First-principles data

the reaction cyclo[C(CH3)N(CH3)SiHN(CH3)]* → cyclo[C(CH3)N(CH3)SiN(CH3)]* + H* on Ni/Si-terminated NiSi(010) (axes b < a < c)
functional: rev-vdW-DF2
remark: not checked against measurements
reaction energy for separately adsorbed reactants and products: 0.14 eV

Au (Fm-3m), migration of the C interstitial, path: the lowest for long-range travel
functional: r2SCAN
remark: the same calculation in PBEsol missed its lab check
lowest principal component of the activation elastic dipole tensor, transition state minus the orientation average of the ground state (positive if the crystal expands): -3.9 eV
ΔP_2 (ΔP_1 ≤ ΔP_2 ≤ ΔP_3), principal values of the saddle-point elastic dipole minus the orientation-averaged ground-state dipole, positive = expansive: 0.9 eV
largest eigenvalue of ΔP_ij = P_ij(saddle) − ⟨P_ij(ground state)⟩ averaged over orientations (positive for lattice expansion): 0.9 eV

TaC (Fm-3m), Mg on Ta's site, rich limits set by the pure elements or spontaneous vacancies, ignoring other compounds
functional: r2SCAN
remark: not checked against measurements
heat of solution of bulk magnesium at the Ta-rich limit: 0.28 eV
heat of solution of bulk magnesium at the C-rich limit: -0.35 eV

O vacancy near the interface of HfO2/SiO2 on Si(001) (model 2), 4.6 Å into the amorphous HfO2 from interface 3, the second interface of SiO2 with HfO2, at a site bonded to 3 Hf
functional: HSE06
remark: one site in one model; one charge is only metastable; the glass itself may hold the carrier; not converged with the cell's size; this method missed its lab check; includes rebonding
mass-weighted atomic displacement on charge capture or emission, ΔQ (+1/0): 18.0 amu^½ Å

4H-SiC, Rh in an interstitial position, 4H polytype, charge 0, spin 1/2, about C1 symmetry, nucleus: Rh with 4 C at 1.96 to 2.21 Å and 6 Si at 2.14 to 2.57 Å, part of the defect, 1.96 Å from the atom with the most spin
functional: HSE06
spin density integrated over the atom's Voronoi cell: 0.264 electrons
net p-electron spin within the atom's projector augmented-wave sphere: 0.007 electrons
d contribution to the site's PAW-sphere spin magnetisation: 0.253 electrons
f-electron spin density integrated over the atomic PAW sphere: 0.001 electrons

a Mo vacancy near the interface of amorphous HfO2 on monolayer MoS2, 3.0 Å into the monolayer MoS2 from interface 1, at a site bonded to 6 S
functional: HSE06+D3(BJ)
remark: one site in one model; the carrier is trapped on other atoms nearby; this method missed its lab check
95Mo isotropic hyperfine interaction at the main spin-bearing atom, charge state 0: 12.6 MHz

hydroxylated rutile SnO2(110), with 4.7 terminal OH and 4.7 bridging OH per nm², C atom (in CH4InO; bonded to 3 H and In) of the adsorbed product of the step O-InMe2* + H2O → O-InMe(OH)* + CH4 (earlier: InMe3 binds at O-H and loses Me as CH4), coverage 0.78 per nm²
functional: HSE06 ΔSCF on r²SCAN+rVV10 geometries
remark: not checked against measurements; the product may have lower forms
ΔBE(C 1s) vs. C bonded to 3 H and In in InMe3(g): 0.52 eV

SiO2/GaN(1-100), Ga atom (bonded to 1 O at 1.87 Å and 3 N at 1.92 to 2.07 Å; 2.7 Å from the defect's centre; 1.6 Å into the GaN from the interface) at an N vacancy with added 2 H (charge +1; 0.3 Å into the amorphous SiO2 from the interface) in a stack
functional: r²SCAN ΔSCF on HSE06 geometries
remark: atoms' shifts narrowly missed their lab check; one small model of the interface; atoms move off their sites; a lower structure may be missing
ΔE_B(Ga 2p) relative to the same atom in the defect-free system: 0.21 eV